{"formula": "a-HfO2 with a surface OH coverage of 6.7 per nm²", "case": "reaction C4H10N* + H2O → BuNH2 + OH* at a full inhibitor layer of butylamine (bound by BuNH2 + OH* → C4H10N* + H2O; 4.2 per nm²), slab cell with a surface area of 1.19 nm²", "xc": "r²SCAN+rVV10", "remark": "an unconfirmed saddle; one patch of a glass that a learned potential made", "dTS(H–N) of the bond formed in the reaction [Å]": 1.61, "dTS(O–Hf) of the bond formed in the reaction [Å]": 2.37, "dTS(O–H) of the bond cleaved in the reaction [Å]": 1.02, "N-Hf interatomic distance at the TS geometry (shorter of two bonds broken in the reaction) [Å]": 2.26, "nitrogen–hafnium distance in the transition state for the longer of the two such bonds broken in the reaction [Å]": 2.65, "lower bound on the magnitude of the imaginary vibrational frequency at the transition state [cm-1]": 46}
{"formula": "α-cristobalite SiO2(101) with 4.9 single silanols per nm²", "case": "reaction O-SiH(NMe2)2* + NH2 → O-Si(NMe2)2* + NH3 (hydrogen abstraction by a radical; following O-H* + SiH(NMe2)3 → O-SiH(NMe2)2* + HNMe2; the grafted Si is bonded to one O of the surface), 1.63 nm² cell", "xc": "r²SCAN+rVV10", "remark": "not checked against measurements; depends by tenths of an eV on whether the radical is hydrogen-bonded; depends on whether the radical takes a hydrogen bond", "E_act (adsorbed reactants → TS) [eV]": 0.03, "barrier height measured from the separated reactants [eV]": -0.32, "ΔE‡_rev (adsorbed products → TS) [eV]": 0.94, "overall ΔE‡ including the desorption step (greatest rise from any state to any that follows it) [eV]": 0.59}
{"formula": "amorphous InGaZnO4 of low density (5.24 g/cm³)", "case": "O atom (bonded to 1 In, 1 Ga and 1 Zn at 1.82 to 2.05 Å), defect-free, quenched sample 8", "xc": "LAK on r²SCAN geometries", "remark": "such values missed their lab check; a learned potential made the glass", "C_Q(¹⁷O) [MHz]": 5.39}